Computed values

zinc-blende GaAs (space group F-43m), vacancy of As, charge +2, spin 1/2, about C3v symmetry, nucleus: As with 4 Ga at 2.45 to 2.46 Å, 6.02 Å from the atom with the most spin, mean of 3 alike by PBEsol on HSE06 geometries (remark: this charge is never the stable one; the isotropic part lacks core polarization; in a test radical the isotropic part was over 25% off the all-electron value) => A_iso(⁷⁵As) 8.58 MHz, ⁷⁵As dipolar hyperfine coupling A_dip (A∥ = A_iso + 2A_dip) 3.28 MHz
diamond cubic Si, substitutional As dopant adjacent to the C interstitial, charge 0, spin 1/2, about Cs symmetry, nucleus: As with 1 C at 1.90 Å and 2 Si at 2.34 Å, part of the defect, 1.9 Å from the atom with the most spin by PBEsol on HSE06 geometries (remark: sensitive to the k-mesh; the isotropic part lacks core polarization; in a test radical the isotropic part was over 25% off the all-electron value) => A_iso(⁷⁵As) -8.95 MHz, ⁷⁵As dipolar hyperfine coupling A_dip (A∥ = A_iso + 2A_dip) -2.82 MHz
β-Si3N4 (space group P63/m), As incorporated on the N sublattice, charge -1, spin 1/2, on the N site with 3 Si at a mean 1.74 Å, about C1 symmetry, nucleus: As with 3 Si at 2.15 to 2.25 Å, part of the defect, 2.25 Å from the atom with the most spin by HSE06 (remark: this charge is never the stable one; the isotropic part lacks core polarization; in a test radical the isotropic part was over 25% off the all-electron value) => A_iso(⁷⁵As) 11.1 MHz, ⁷⁵As dipolar hyperfine coupling A_dip (A∥ = A_iso + 2A_dip) 2.14 MHz
α-quartz SiO2 (space group P3221), As incorporated on the Si sublattice adjacent to As incorporated on the Si sublattice, charge +1, spin 1/2, about C1 symmetry, nucleus: As with 4 O at 1.68 Å, part of the defect, 3.15 Å from the atom with the most spin by r2SCAN on HSE06 geometries (remark: this charge is never the stable one; the isotropic part lacks core polarization; in a test radical the isotropic part was over 25% off the all-electron value) => A_iso(⁷⁵As) -7.07 MHz, ⁷⁵As dipolar hyperfine coupling A_dip (A∥ = A_iso + 2A_dip) 4.57 MHz